When the Al_Zn defect in cubic zinc(II) sulfide is calculated with HSE06 hybrid DFT, the nearest-neighbor Al-S distance (charge state +1) is 2.27 Å and the off-center distance of the Al dopant, charge state +1 is 0.01 Å.